Calculated properties

With DFT (r2SCAN), we obtain for BeCd2HgO4 [Pmn21, no. 31] a density of 7.71 g/cm³, an energy above competing phases of 134 meV/atom and a cohesive energy of 3.57 eV/atom.
Calculations on a neutral vacant bismuth site in BiAlAgY4Ca [P4/mbm, no. 127] with DFT (r2SCAN) yield a change of the net moment by a vacancy of 0.00 μB.
Calculations on CuIr [P4/nmm, no. 129] with DFT (r2SCAN) yield a density of 16.50 g/cm³, an energy above competing phases of 23 meV/atom, a cohesive energy of 5.47 eV/atom and a states at Fermi level of 0.53 per eV per atom.
Calculations on the (01-12) surface of In2Se [P-3m1] with r2SCAN+rVV10 yield a surface energy of 0.40 J/m².